DFT results

Crystal	Space group	Method	Volume-normalised absorption cross-section of a small spherical particle in water over 400–700 nm [μm²/μm³]	Volume-normalised absorption cross-section of a small spherical particle in water over 700–1350 nm [μm²/μm³]
PbY5Te4	I4/m	r2SCAN+rVV10	18	17
La₂ScPd₃Ga₄	No. 115	DFT (r2SCAN)	24	4.9
Pt₅ZnAl₂	No. 65	DFT (r2SCAN)	12	3.2
Ba₂Pd₆GaAs	No. 166	DFT (r2SCAN)	19	5.3
CaZr₅N₆	No. 12	DFT (r2SCAN)	50	2.3
SrRh₂H₇	No. 65	DFT (r2SCAN)	35	2.7
Ta₂PdPt₆	No. 12	DFT (r2SCAN)	9.6	3.2
La₂Ru₃Si	No. 166	DFT (r2SCAN)	13	3.7
CaRh6Ge4	P-6m2	DFT (r2SCAN)	15	4.6
V₃GaN	No. 221	DFT (r2SCAN)	12	5.6
Y₆Ru₅In	No. 65	DFT (r2SCAN)	19	5.7
SrLaAl	P63/mmc	DFT (r2SCAN)	22	4.6
CoZn₄	No. 87	DFT (r2SCAN)	9.8	3.9
ScNbP	Pnma	DFT (r2SCAN)	13	4.3
Mg3InGa8	P3m1	DFT (r2SCAN)	3.7	1.2
MgIrPtB	No. 38	DFT (r2SCAN)	16	6.3